Computed values

MgLaZn2In [I-4m2]
functional: hybrid DFT (HSE06)
density of states N(E) averaged over approximately E_F ± 0.4 eV: 0.443 states/eV per atom

CuO [P42/mmc]
functional: vdW-DF3-opt1
density of states N(E) averaged over approximately E_F ± 0.4 eV: 0.570 states/eV per atom